DFT results

When Bi2RuAlO6 (R-3, No. 148) (+1% biaxial strain in the (0001) plane) is calculated with DFT (r2SCAN), the strain normal to the (0001) plane is -0.644 %.
We ran DFT (PBEsol) on NaNCO (R3m, No. 160) (-2.4% biaxial strain in the (0001) plane) and found that its strain normal to the (0001) plane is 1.099 %.
When Sc2TiO (P63/mmc) (+2% biaxial strain in the (0001) plane) is calculated with DFT (r2SCAN), the strain normal to the (0001) plane is -0.777 %.
When Fe5Si (P-3m1, No. 164) (+1% biaxial strain in the (0001) plane) is calculated with DFT (PBEsol), the strain normal to the (0001) plane is -0.599 %.
We ran DFT (PBEsol) on CaCd2P2 (P-3m1, No. 164) (+1% biaxial strain in the (0001) plane) and found that its strain normal to the (0001) plane is -0.689 %.
We ran r2SCAN+D3(BJ) on HfTaSe4 (P-3m1, No. 164) (+1.5% biaxial strain in the (0001) plane) and found that its strain normal to the (0001) plane is -0.673 %.
When SiSn (P3m1, No. 156) (-2.25% biaxial strain in the (0001) plane) is calculated with DFT (r2SCAN), the strain normal to the (0001) plane is 0.929 %.
When In5AsSb4 (R3m) (+4.5% biaxial strain in the (0001) plane) is calculated with DFT (r2SCAN), the strain normal to the (0001) plane is -2.468 %.
We ran DFT (r2SCAN) on HfZn3Ga3 (R-3m) (-0.5% biaxial strain in the (0001) plane) and found that its strain normal to the (0001) plane is 0.233 %.
We ran DFT (PBEsol) on FeCo4Ni2 (R3m) (-1.5% biaxial strain in the (0001) plane) and found that its strain normal to the (0001) plane is 0.861 %.
When zinc(II) oxide (ZnO) (P3m1, No. 156) (+1.2% biaxial strain in the (0001) plane) is calculated with DFT (r2SCAN), the strain normal to the (0001) plane is -1.084 %.
When SrAuAs (P-6m2, No. 187) (+2.4% biaxial strain in the (0001) plane) is calculated with DFT (r2SCAN), the strain normal to the (0001) plane is -1.181 %.
We ran r2SCAN+D3(BJ) on WTa2S4Se2 (P-6m2, No. 187) (-3% biaxial strain in the (0001) plane) and found that its strain normal to the (0001) plane is 0.702 %.
We ran DFT (r2SCAN) on Hg5Se4Te (R3m, No. 160) (+1.5% biaxial strain in the (0001) plane) and found that its strain normal to the (0001) plane is -1.288 %.
When CsRb2Ag3As2 (R-3m, No. 166) (-3% biaxial strain in the (0001) plane) is calculated with hybrid DFT (HSE06), the strain normal to the (0001) plane is 2.538 %.
When TaHf7N4 (P3m1, No. 156) (-1.6% biaxial strain in the (0001) plane) is calculated with DFT (r2SCAN), the strain normal to the (0001) plane is 0.889 %.